Simulation summary

[DFT-LDA] Ag₂GeTe₃ [#8], neutral antisite tellurium on the germanium sublattice, 30-atom cell: N(E) within ~0.4 eV of EF = 0.234 states/eV per atom
[rVV10] Mo₂S₈TiW [#25], neutral missing molybdenum atom (site 1 of 2), 24-atom cell: N(E) within ~0.4 eV of EF = 0.642 states/eV per atom
[AM05] Al₄Cu₅Ni [#8]: N(E) within ~0.4 eV of EF = 0.320 states/eV per atom
[DFT (PBEsol)] ordered Y₂Fe₂In₀.₅Ga₀.₅ [#12]: N(E) within ~0.4 eV of EF = 0.966 states/eV per atom, Voigt–Reuss–Hill shear modulus = 40.80 GPa, Young's modulus (Voigt–Reuss–Hill average) = 106.3 GPa, highest phonon frequency at q = 0 for the cell used in the calculation = 347.6 1/cm, mixing energy relative to Y₂Fe₂In and Y₂Fe₂Ga in the Cmmm structure = 7.853 meV atom⁻¹, VRH Poisson's ratio = 0.303
[DFT (PBEsol)] Fe₃Ni₄Pd [#51]: N(E) within ~0.4 eV of EF = 0.833 states/eV per atom, spin polarization near the Fermi level = -48.61 %, maximum atom-resolved spin moment = 2.824 μ_B
[r2SCAN meta-GGA] Mo₂Si₈TiW [#123]: N(E) within ~0.4 eV of EF = 0.207 states/eV per atom
[r2SCAN meta-GGA] ordered Mo₀.₅W₀.₅IrRh₃Ni₃ [#121]: N(E) within ~0.4 eV of EF = 1.054 states/eV per atom, spin polarization near the Fermi level = -21.46 %, maximum atom-resolved spin moment = 0.733 μ_B, mixing energy relative to MoIrRh₃Ni₃ and WIrRh₃Ni₃ in the P4̄m2 structure = -9.633 meV atom⁻¹
[DFT (PBEsol)] V3Mo5N8 [P-3m1], neutral V-on-Mo antisite (site 2 of 3), 32-atom cell: N(E) within ~0.4 eV of EF = 0.478 states/eV per atom
[r2SCAN+rVV10] HfNbSe₂Te₂ [#8] (remark: doubtful: the average over energy may be far from the value at the Fermi level itself, and can even change the other way): N(E) within ~0.4 eV of EF = 0.481 states/eV per atom
[HSE06 hybrid DFT] ordered Cu₄Si₀.₅Ge₀.₅ [#83]: N(E) within ~0.4 eV of EF = 0.195 states/eV per atom, highest phonon frequency at q = 0 for the cell used in the calculation = 271.2 1/cm
[r2SCAN+SOC] TaNb5Ru6 [Immm]: N(E) within ~0.4 eV of EF = 0.666 states/eV per atom
[rev-vdW-DF2] HfSeTe [#156], substitutional bromine on the selenium site (site 1 of 4), 1 in 16: N(E) within ~0.4 eV of EF = 0.266 states/eV per atom
[r2SCAN meta-GGA] Hf₂N₇Ti₅ [#166], substitutional lead on the titanium site (site 3 of 3), 20% Pb: N(E) within ~0.4 eV of EF = 0.283 states/eV per atom
[r2SCAN+rVV10] Y3NiGa3Si2 [P31m], neutral Si vacancy, 27-atom cell: N(E) within ~0.4 eV of EF = 0.400 states/eV per atom
[DFT (PBEsol)] GaGeMn₄ [#63]: N(E) within ~0.4 eV of EF = 0.975 states/eV per atom, spin polarization near the Fermi level = 17.90 %, maximum atom-resolved spin moment = 2.263 μ_B
[DFT-LDA] ordered TaSe₄I₀.₅Cl₀.₅ [#1]: N(E) within ~0.4 eV of EF = 0.479 states/eV per atom
[r2SCAN+rVV10+SOC] omega-Ti: N(E) within ~0.4 eV of EF = 1.016 states/eV per atom
[optB86b-vdW+SOC] YMn2Si2 [I4/mmm], Mo substituting for Mn, 1 in 10: N(E) within ~0.4 eV of EF = 0.611 states/eV per atom, net spin magnetization integrated over the cell = 15.08 μ_B, maximum atom-resolved spin moment = 1.783 μ_B, maximum absolute m_orb over all atomic sites = 0.033 μ_B
[DFT (PBEsol)] NbTa₅W₃ [#44]: N(E) within ~0.4 eV of EF = 0.936 states/eV per atom, mixing energy relative to NbW₈ and NbTa₈ in the I4/mmm structure = -54.14 meV atom⁻¹
[SOGGA] 9R-BaRuO3 [R-3m], La substituting for Ba (site 2 of 2), 1 in 6: N(E) within ~0.4 eV of EF = 0.590 states/eV per atom
[HSEsol] GaZr₂ [#194], neutral missing gallium atom, 36-atom cell: N(E) within ~0.4 eV of EF = 0.765 states/eV per atom
[r2SCAN meta-GGA] MgRh₂ [#227], substitutional indium on the magnesium site, 1 in 8: N(E) within ~0.4 eV of EF = 0.893 states/eV per atom
[r2SCAN meta-GGA] Au₂Ba₆IrPt [#146], substitutional mercury on the gold site (site 2 of 2), 12.5% Hg: N(E) within ~0.4 eV of EF = 0.645 states/eV per atom
[r2SCAN+rVV10] PPt₅Tl [#123], neutral nitrogen at an interstitial site, 28-atom cell: N(E) within ~0.4 eV of EF = 0.305 states/eV per atom
[optB88-vdW] Ba₂CoNZn [#123], substitutional gallium on the cobalt site, 1 in 6: N(E) within ~0.4 eV of EF = 0.646 states/eV per atom
[HSE06 hybrid DFT] Sb₃Sc₄Se [#25], substitutional sulfur on the selenium site, 1 in 4: N(E) within ~0.4 eV of EF = 0.312 states/eV per atom
[r2SCAN meta-GGA] alpha-Cr₂Ti, substitutional antimony on the titanium site, 1 in 8: N(E) within ~0.4 eV of EF = 0.601 states/eV per atom
[HSE06 hybrid DFT] ordered Hf₀.₅Ti₀.₅MoN [#6], neutral antisite molybdenum on the titanium sublattice, 24-atom cell (remark: doubtful: the average over energy may be far from the value at the Fermi level itself, and can even change the other way): N(E) within ~0.4 eV of EF = 0.361 states/eV per atom
[r2SCAN meta-GGA] Co₄FeHf [#216], substitutional gold on the cobalt site, 1 in 16: N(E) within ~0.4 eV of EF = 0.920 states/eV per atom, spin polarization near the Fermi level = -56.29 %, net spin magnetization integrated over the cell = 34.11 μ_B, maximum atom-resolved spin moment = 3.139 μ_B
[DFT (PBEsol)] AgMg₂Ni [#123]: N(E) within ~0.4 eV of EF = 0.415 states/eV per atom
[HSE03] Ag₃Cu₄ [#1], neutral missing silver atom (next to 5 Ag and 7 Cu), 35-atom cell: N(E) within ~0.4 eV of EF = 0.243 states/eV per atom
[r2SCAN meta-GGA] PuPt2Si2 [Cmme] (remark: not the ground state): N(E) within ~0.4 eV of EF = 0.864 states/eV per atom, spin polarization near the Fermi level = 45.81 %, maximum atom-resolved spin moment = 4.951 μ_B